Calculated properties

| formula | case | method | remark | isotropic ¹¹B hyperfine coupling a [MHz] | axial ¹¹B hyperfine coupling b (A∥ = a + 2b) [MHz] | quadrupole coupling eQVzz/h of ¹¹B [MHz] | net spin on the atom (in its Voronoi cell) [electrons] |
|---|---|---|---|---|---|---|---|
| 4H-silicon carbide | boron–chlorine defect pair (BC–ClC), 4H polytype, charge -1, spin 1/2, on the hexagonal site of C and the quasi-cubic site of C, about C1 symmetry, nucleus: B with 4 Si at 1.86 to 1.93 Å, part of the defect, 5.34 Å from the atom with the most spin | DD-PBE0 on HSE06 geometries | - | 0.01 | 0.22 | -0.38 | 0.002 |
| hexagonal boron nitride | carbon–hydrogen defect pair (C_B–Hᵢ), at the measured lattice, charge +1, spin 1/2, about C3v symmetry, nucleus: B with 3 N at 1.43 to 1.47 Å, 2.9 Å from the atom with the most spin, mean of 6 alike | PBEsol on HSE06 geometries | this charge is never the stable one | -4.50 | 0.79 | 3.28 | 0.003 |